Simulation summary

Within PBEsol, α-In2Se3-like monolayer Ga2Se3 (at +4% biaxial strain, in a form with sixfold metals and the middle anion centred (AbCaB), on the polar form's lattice) (remark: not checked against measurements) is found to have a ΔE_tot w.r.t. the polar polymorph of 526.91 meV per 5-atom cell. LuNiGa2 in Cmcm, No. 63 (DFT-r2SCAN optimised structure, a_0 < c_0 < b_0) was studied in HSE06, where its specific Sharvin conductance, (111) plane equals 0.522 ×10¹⁵ S/m². Within LAK on r²SCAN geometries, an O atom (bonded to 1 In and 2 Zn; to 1 In, 1 Ga and 2 Zn without the defect; 1.59 Å from the defect) at interstitial H (charge -1; as a hydroxyl; nearest metals Zn at 2.4 Å, In at 2.5 Å, Zn at 2.7 Å, Zn at 2.7 Å and In at 2.9 Å) in amorphous multicomponent oxide with In, Ga and Zn cations in a mole ratio of 2:1:2 (remark: such values missed their lab check; a learned potential made the glass; metals trap two of the electrons, and in HSE06 such forms are almost never as stable as charge +1; includes a lasting rearrangement of the glass; the sign means little, as η is near 1) is found to have a NQCC C_Q for ¹⁷O of -2.73 MHz. the gas-phase electron-impact dissociative ionization e + SeHF → SeH⁺ + F + 2e was studied in r²SCAN-D4//ωB97X-D3(BJ) (remark: not checked against measurements), where its thermochemical threshold at 0 K equals 13.07 eV. gaseous NbF4(NHMe) (name: tetrafluoro(methylamido)niobium) was studied in ωB97M-V//ωB97X-D3(BJ) (remark: the ion is at best metastable), where its cation energy change on optimisation from the neutral molecule's geometry equals -1.07 eV. Within PBEsol, a single W adatom on one layer of pseudomorphic Ir on Ru(0001) (remark: the same calculation in r2SCAN+rVV10 missed its lab check on metal adatoms; the added element's arrangement is assumed) is found to have an adsorption energy relative to the free atom (negative = bound) of -7.374 eV. Within optB88-vdW//rev-vdW-DF2, CH3NCH on Al-terminated RuAl(100) (remark: the same calculation in rev-vdW-DF2 missed its lab check) is found to have an E_form (ref. CH4(g), NH3(g), H2(g)) of 1.65 eV. the aqueous conversion of [Pb(HO2)(H2O)5]⁺ (pentagonal pyramidal, singlet, ligand bound by 1 O, protonated at O) to [Pb(HO2)(H2O)4]⁺ (square pyramidal, singlet, ligand bound by 1 O, protonated at O) (balanced by liquid water; ligand, in any protonation state: peroxide) was studied in ωB97M-V/SMD//B3LYP-D4 with 12 explicit outer waters and a learned potential's vibrations (remark: not checked against measurements; unsure by about 10 kJ/mol), where its standard Gibbs free energy change at 25 °C equals 1.0 kJ/mol. Within a collision-limit estimate on PBE0-D3(BJ), the gas-phase reaction TaCl4(NEtMe) → TaCl4 + NEtMe (remark: not checked against measurements) is found to have a log10 of the upper limit to the high-pressure-limit rate constant (s⁻¹) at 200 °C of -13.2, a log10 of the upper limit to the high-pressure-limit rate constant (s⁻¹) at 300 °C of -7.5 and a log10 of the upper limit to the high-pressure-limit rate constant (s⁻¹) at 400 °C of -3.5. Zr on Ge's site at the extrinsic stacking fault on (111) in germanium in Fd-3m, No. 227 (defect charge 0, its bulk site taken as zero) was studied in r²SCAN (VASP) (remark: not checked against measurements; a lower structure may be missing), where its site energy at 1.2 Å from the fault center (cubic stacking) equals -0.463 eV, its segregation energy in a hexagonally stacked layer 2.0 Å from the fault centre equals -0.093 eV, its segregation energy in a hexagonally stacked layer 4.5 Å from the fault centre equals -0.102 eV, its site energy at 5.3 Å from the fault center (cubic stacking) equals -0.460 eV and its site energy at 8.6 Å from the fault center (cubic stacking) equals 0.005 eV. Within r2SCAN, La-substituted polar orthorhombic HfO2 with La on 6.25% of cation sites and 1.56% of the O sites vacant to compensate it ((111) growth plane, -1% biaxial strain, disorder represented by a single quasi-random Hf30La2O63 supercell) (remark: not checked against measurements) is found to have a unit-cell parameter a of 5.254 Å, a b of 5.040 Å and a lattice constant c of 5.098 Å. Within r²SCAN+rVV10, wurtzite-type Al0.67Sc0.33N with yttrium substituted on 16.7% of the cation sites ((0001) growth plane, -1% biaxial strain, disorder represented by a single quasi-random Al24Sc16Y8N48 supercell) is found to have an average Bader charge of Al of 2.49 e, an average Bader charge of Sc of 1.88 e, an average Bader charge of Y of 1.96 e and an average Bader charge of N of -2.19 e.